Computed values

1. clean Si(100)-p(2×2) surface with asymmetric dimers, surface Si atom (bonded to 3 Si, and to O of the adsorbate; 0.3 Å below the adsorbate-free surface's top heavy atom) beside the adsorbed product of the step MoO2Cl2 → MoO2Cl* + Cl*, coverage 0.85 per nm²: r2SCAN on r2SCAN+rVV10 geometries (remark: the product may have lower forms) net Bader charge of the silicon atom in the ground state 0.85 e
2. pristine CoSi2(111) terminated by a complete Si–Co–Si triple layer, surface Si atom (bonded to 3 Co and 3 Si, and to S of the adsorbate; level with the adsorbate-free surface's top heavy atom) beside reacted H2S (split into SH (on Co and Si) and H (on Co)), coverage 0.91 per nm²: r2SCAN on r2SCAN+rVV10 geometries (remark: other products may be lower) net Bader charge of the silicon atom in the ground state 0.93 e, Bader charge of Si with the core hole (hole charge included) -0.09 e
3. α-quartz SiO2 [P3221], Hf on Si's site next to P on Si's site, charge +1: r2SCAN meta-GGA atoms-in-molecules (AIM) charge of one silicon atom 4.3 Å from the defect's center 3.23 e, atoms-in-molecules (AIM) charge of one silicon atom 4.5 Å from the defect's center 3.24 e, atoms-in-molecules (AIM) charge of one oxygen atom 4.7 Å from the defect's center -1.61 e
4. clean C54-TiSi2(001), surface Si atom (bonded to 2 Si and 3 Ti, and to Pt of the adsorbate; 0.2 Å above the adsorbate-free surface's top heavy atom; one of 2 alike) beside intact adsorbed Pt(MeCp)Me3, coverage 0.64 per nm²: r2SCAN on r2SCAN+rVV10 geometries (remark: the thin slab distorts; the surface is metastable, as it has a lower form; partly dissociated, with a bond stretched by over 18%; at best metastable, as a reacted form is lower) net Bader charge of the silicon atom in the ground state -0.11 e, Bader charge of Si with the core hole (hole charge included) -0.78 e, highest minus lowest initial-state Si 2p3/2 core-level shift (CLS) among like atoms 0.11 eV
5. amorphous Si3N4 with 4.3 NH2 and 4.3 NH per nm², surface Si atom (bonded to 4 N; 3.6 Å below the adsorbate-free surface's top heavy atom) beside intact adsorbed Zr(NMe2)4, coverage 0.86 per nm²: r2SCAN on r2SCAN+rVV10 geometries (remark: one small patch, and a learned potential made the glass; the surface is metastable, as it has a lower form; partly dissociated, with a bond stretched by over 18%; a bond of the surface opens) net Bader charge of the silicon atom in the ground state 3.06 e, Bader charge of Si with the core hole (hole charge included) 2.98 e
6. TaC (tantalum carbide) [Fm-3m], Si diffusion via vacancies, on C's site, paired with a vacancy of C: r2SCAN meta-GGA QB(Si, TS) from Bader charge analysis 0.80 e, Si magnetic moment at the saddle point 0.0 Bohr magnetons, transition-state relaxation volume 14.5 Å^3, shortest Si-C interatomic distance at the saddle point 1.96 Å, shortest Si-Ta interatomic distance at the saddle point 2.28 Å
7. pristine TiN (100) facet, Si atom (bonded to 4 F, and to N of the surface) of intact adsorbed SiF4, coverage 0.86 per nm²: r2SCAN on r2SCAN+rVV10 geometries net Bader charge of the silicon atom in the ground state 3.23 e, Bader charge of Si with the core hole (hole charge included) 3.18 e, gain in QTAIM electron population of the adsorbate due to the core hole (exaggerates the charge transfer) 0.81
8. 4H-SiC [P63mc], interstitial N next to interstitial O, 4H polytype, charge +1, on the C site with 4 Si at 1.89 Å, atom: Si with 1 N at 1.63 Å, 1 O at 1.73 Å and 2 C at 1.78 Å, 1.6 Å from the defect: r2SCAN meta-GGA net Bader charge on Si in the ground state 2.92 e, shift in the QTAIM atomic charge of Si from its value in the defect-free crystal 0.19 e